Calculated properties

Within r2SCAN+rVV10, the reaction Ru(dmbd)(CO)3 → C9H9O3Ru* + H* (by C-H scission; Ru(dmbd)(CO)3 = tricarbonyl(2,3-dimethylbutadiene)ruthenium) at a full inhibitor layer of bis(dimethylamino)dimethylsilane (bound by SiMe2(NMe2)2 → SiC6H17N2* + ½ H2; 1.9 per nm²) on bare Ru(0001) (1.57 nm² cell) (remark: an unconfirmed saddle; the inhibitors move aside, over an unknown barrier) is found to have a Bader charge of the reacting C atom at the transition state of -0.14 e and a Bader charge of the reacting H atom at the transition state of -0.08 e.